With r²SCAN with independent particles and HSE06's gap, where absorption reaches 1 per μm, we obtain for KLaBe4N4 in P4/nbm (gap: HSE06, wavelength: 589, thickness: 500) (remark: by direct transitions alone, 0.77 eV above the indirect gap) an absorption onset (α = 1 μm⁻¹) of 3.77 eV.
With r²SCAN with independent particles and HSE06's gap, where absorption reaches 1 per μm, we obtain for MgIn2O2Cl4 in C2/m (gap: HSE06, wavelength: 589, thickness: 500) (remark: by direct transitions alone, 0.16 eV above the indirect gap) an absorption onset (α = 1 μm⁻¹) of 4.83 eV.
With r²SCAN with independent particles and HSE06's gap, where absorption reaches 1 per μm, we obtain for delafossite YCuO2 in #166 (gap: HSE06, wavelength: 589, thickness: 500) (remark: by direct transitions alone, 0.10 eV above the indirect gap) an absorption onset (α = 1 μm⁻¹) of 4.02 eV.
With r²SCAN with independent particles and HSE06's gap, where absorption reaches 1 per μm, we obtain for Al3BC3 in #194 (gap: HSE06, wavelength: 589, thickness: 500) (remark: by direct transitions alone, 1.30 eV above the indirect gap) an absorption onset (α = 1 μm⁻¹) of 3.92 eV.
Calculations on CuAlSiTe4 in I-4 (gap: HSE06, wavelength: 589, thickness: 500) with r²SCAN+rVV10 with independent particles and HSE06's gap, where absorption reaches 1 per μm (remark: by direct transitions alone, 0.38 eV above the indirect gap) yield an absorption onset (α = 1 μm⁻¹) of 1.48 eV.
Calculations on CsAlSiO4 in P31c (gap: HSE06, wavelength: 589, thickness: 500) with r²SCAN with independent particles and HSE06's gap, where absorption reaches 1 per μm yield an absorption onset (α = 1 μm⁻¹) of 7.99 eV.
With r²SCAN with independent particles and G0W0's gap, where absorption reaches 1 per μm, we obtain for periclase (MgO) (gap: G0W0, wavelength: 589, thickness: 500) an absorption onset (α = 1 μm⁻¹) of 8.12 eV.
Calculations on K2ZnO2 in Ibam (gap: HSE06, wavelength: 589, thickness: 500) with r²SCAN with independent particles and HSE06's gap, where absorption reaches 1 per μm yield an absorption onset (α = 1 μm⁻¹) of 3.79 eV.
Calculations on SrY2O4 in #227 (gap: G0W0, wavelength: 589, thickness: 500) with r²SCAN with independent particles and G0W0's gap, where absorption reaches 1 per μm (remark: by direct transitions alone, 0.28 eV above the indirect gap) yield an absorption onset (α = 1 μm⁻¹) of 6.18 eV.
With r²SCAN with independent particles and HSE06's gap, where absorption reaches 1 per μm, we obtain for HfSi2PoO8 in I-4m2 (gap: HSE06, wavelength: 589, thickness: 500) an absorption onset (α = 1 μm⁻¹) of 5.31 eV.
Calculations on ordered CuIn0.4Al0.6O2 in #2 (gap: HSE06, wavelength: 589, thickness: 500) with r²SCAN with independent particles and HSE06's gap, where absorption reaches 1 per μm (remark: by direct transitions alone, 1.42 eV above the indirect gap) yield an absorption onset (α = 1 μm⁻¹) of 4.05 eV.
With r²SCAN with independent particles and HSE06's gap, where absorption reaches 1 per μm, we obtain for Ca3BN3 in #123 (gap: HSE06, wavelength: 589, thickness: 500) (remark: 0.92 eV above the gap) an absorption onset (α = 1 μm⁻¹) of 2.25 eV.